Simulation summary

Task: estimate the r²SCAN on HSE06 geometries result for Cl on C's site next to vanadium (V, which isn't a vacancy) on Si's site in 4H-SiC in P63mc (4H polytype, charge +3, spin 1/2, on the quasi-cubic site of C and the quasi-cubic site of Si, about Cs symmetry, nucleus: Si with 4 C at 1.87 to 1.90 Å, 3.21 Å from the atom with the most spin, mean of 2 alike) (remark: the isotropic part lacks core polarization).
Answer: ²⁹Si Fermi contact term -9.03 MHz and ²⁹Si anisotropic HFCC A_aniso (A∥ = A_iso + 2A_aniso) -0.58 MHz

Task: estimate the DD-PBE0 on HSE06 geometries result for the Ag(Si) defect in silicon-I (charge +1, spin 1, about Cs symmetry, nucleus: Si with 3 Si at 2.33 to 2.36 Å and 1 Ag at 2.47 Å, 4.12 Å from the atom with the most spin, mean of 2 alike) (remark: the ground state is unsure; the isotropic part lacks core polarization).
Answer: ²⁹Si Fermi contact term -36.4 MHz and ²⁹Si anisotropic HFCC A_aniso (A∥ = A_iso + 2A_aniso) -15.1 MHz

Q: What does DD-PBE0 on HSE06 geometries give for the Cuᵢ–Ge(Si) center in α-quartz silica in #154 (charge +2, spin 1/2, about C1 symmetry, nucleus: Si with 4 O at 1.57 to 1.69 Å, 2.75 Å from the atom with the most spin) (remark: the isotropic part lacks core polarization)?
A: The ²⁹Si Fermi contact term is 2.78 MHz and the ²⁹Si anisotropic HFCC A_aniso (A∥ = A_iso + 2A_aniso) is -0.58 MHz.

Q: What does r²SCAN on HSE06 geometries give for the Ge(Si)–Ge(Si) center in beta-silicon nitride (charge -1, spin 1/2, about C1 symmetry, nucleus: Si with 4 N at 1.66 to 1.74 Å, 3.07 Å from the atom with the most spin) (remark: this charge is never the stable one; the isotropic part lacks core polarization)?
A: The ²⁹Si Fermi contact term is -42.0 MHz and the ²⁹Si anisotropic HFCC A_aniso (A∥ = A_iso + 2A_aniso) is -4.73 MHz.

Task: estimate the HSE06 hybrid DFT result for the V(B)–Si(B) center in boron nitride in #216 (charge 0, spin 1, about Cs symmetry, nucleus: Si with 4 N at 1.62 to 1.72 Å, part of the defect, 4.0 Å from the atom with the most spin) (remark: the isotropic part lacks core polarization).
Answer: ²⁹Si Fermi contact term -0.65 MHz and ²⁹Si anisotropic HFCC A_aniso (A∥ = A_iso + 2A_aniso) 0.26 MHz

Q: What does r²SCAN on HSE06 geometries give for vanadium at the Si position in sinoite (disilicon dinitride oxide) (charge -1, spin 1, about C1 symmetry, nucleus: Si with 1 O at 1.64 Å and 3 N at 1.67 to 1.74 Å, 3.0 Å from the atom with the most spin, mean of 2 alike) (remark: the isotropic part lacks core polarization)?
A: The ²⁹Si Fermi contact term is -14.4 MHz and the ²⁹Si anisotropic HFCC A_aniso (A∥ = A_iso + 2A_aniso) is -0.78 MHz.

Q: What does DD-PBE0 on HSE06 geometries give for the V(O)–Si(Hf) center in hafnon (hafnium silicate) (charge -1, spin 1/2, about C1 symmetry, nucleus: Si with 3 O at 1.74 to 1.76 Å, part of the defect and with the most spin) (remark: the isotropic part lacks core polarization)?
A: The ²⁹Si Fermi contact term is -2421 MHz and the ²⁹Si anisotropic HFCC A_aniso (A∥ = A_iso + 2A_aniso) is -49.8 MHz.

Task: estimate the HSE06 hybrid DFT result for the La(Zr) defect in zircon-type ZrSiO₄ (charge 0, spin 1/2, about C1 symmetry, nucleus: Si with 4 O at 1.61 to 1.66 Å, 2.86 Å from the atom with the most spin) (remark: the defect's images may have set the spin's place; the isotropic part lacks core polarization).
Answer: ²⁹Si Fermi contact term 12.8 MHz and ²⁹Si anisotropic HFCC A_aniso (A∥ = A_iso + 2A_aniso) -0.55 MHz